DFT results

When BaY2S4 (Pnma) is calculated with r2SCAN, the average volume per atom is 25.8 Å3/atom.